Simulation summary

tetragonal FeLiP [P4/nmm], Mo substitutional on Fe, 1/8 substitution by DFT-PBE => N(E) within ~0.4 eV of E_F 0.528 states/eV per atom, spin polarization near E_F -16.81 %, total spin moment m_s of the cell 2.47 μ_B, max. atomic spin moment m_s 0.590 μ_B
orthorhombic ordered W₀.₁₂₅Mo₀.₈₇₅N [Pmm2], neutral missing Mo atom (site 1 of 5), 32 atoms/cell by DFT-r2SCAN => N(E) within ~0.4 eV of E_F 0.331 states/eV per atom
TiReGe [P31m] by DFT-PBE => N(E) within ~0.4 eV of E_F 0.307 states/eV per atom
rhombohedral ordered Sn₀.₁₂₅Si₀.₃₇₅Ge₀.₅ [R3m], neutral Si-on-Sn antisite defect, 32 atoms/cell by DFT-PBE => N(E) within ~0.4 eV of E_F 0.060 states/eV per atom
copper(II) bromide, free-standing 2D crystal by DFT-r2SCAN => N(E) within ~0.4 eV of E_F 0.207 states/eV per atom, spin polarization near E_F -12.02 %, max. atomic spin moment m_s 0.497 μ_B
trigonal Cu₈Ag₄Ni₃Co [P3m1] by DFT (LDA) => N(E) within ~0.4 eV of E_F 0.727 states/eV per atom, spin polarization near E_F -38.94 %, max. atomic spin moment m_s 1.590 μ_B
trigonal TaCr₃CN₃ [P3m1], Si substitutional on C, 1/4 substitution by DFT-r2SCAN => N(E) within ~0.4 eV of E_F 0.485 states/eV per atom
Ti3Ta3Al2C4 [P-3m1] by DFT-PBE => N(E) within ~0.4 eV of E_F 0.309 states/eV per atom
cubic InLi₃ [Fm3̄m] by vdW-DF-cx => N(E) within ~0.4 eV of E_F 0.395 states/eV per atom
monoclinic Fe₃Mn₃HfGe₆ [P2] by DFT-PBEsol => N(E) within ~0.4 eV of E_F 0.688 states/eV per atom, spin polarization near E_F -25.83 %, max. atomic spin moment m_s 1.826 μ_B
β-diniobium nitride, Bi substitutional on Nb, 1/18 substitution by DFT-r2SCAN => N(E) within ~0.4 eV of E_F 0.438 states/eV per atom
TiNbAl6 [Cmmm], Sn substituting for Al (site 2 of 3), 4.17% Sn by DFT-PBE => N(E) within ~0.4 eV of E_F 0.302 states/eV per atom
TaN [P-3m1], neutral H interstitial, 36-atom cell by WC => N(E) within ~0.4 eV of E_F 0.255 states/eV per atom
orthorhombic ordered AgTaS₁.₅Te₁.₅ [Amm2], Pb substitutional on Ag, 1/6 substitution by DFT-PBE => N(E) within ~0.4 eV of E_F 0.243 states/eV per atom
rocksalt yttrium phosphide [Fm3̄m], Ba substitutional on Y, 1/16 substitution by DFT-PBE => N(E) within ~0.4 eV of E_F 0.166 states/eV per atom
hexagonal PtBaSb [P6̄m2], neutral missing Sb atom, 24 atoms/cell by optB88-vdW => N(E) within ~0.4 eV of E_F 0.548 states/eV per atom
MoAg [P21/m], W substituting for Mo, 1 in 16 by DFT-PBE => N(E) within ~0.4 eV of E_F 0.557 states/eV per atom
tetragonal TaTiO₄ [I4₁md] by DFT-r2SCAN => N(E) within ~0.4 eV of E_F 0.296 states/eV per atom, spin polarization near E_F 75.96 %, max. atomic spin moment m_s 0.597 μ_B
orthorhombic BiAl₁₀InBa₁₀ [Pmm2] by DFT-PBEsol => N(E) within ~0.4 eV of E_F 0.533 states/eV per atom
trigonal Fe₅Mn [P3̄m1] by optB86b-vdW => N(E) within ~0.4 eV of E_F 1.145 states/eV per atom, spin polarization near E_F 42.98 %, max. atomic spin moment m_s 2.113 μ_B
orthorhombic BeAuSb [Cmc2₁] by DFT-PBEsol => N(E) within ~0.4 eV of E_F 0.161 states/eV per atom
orthorhombic ordered Zr₀.₅Ti₀.₅H [Pmmm], neutral C interstitial defect, 32 atoms/cell by DFT-r2SCAN => N(E) within ~0.4 eV of E_F 0.477 states/eV per atom
rhombohedral ordered Hf₀.₆Zr₀.₄N [R3̄m], neutral missing N atom (next to 6 Hf), 30 atoms/cell by DFT-PBE => N(E) within ~0.4 eV of E_F 0.324 states/eV per atom
orthorhombic zirconium disilicide [Fddd] by DFT-r2SCAN => N(E) within ~0.4 eV of E_F 0.325 states/eV per atom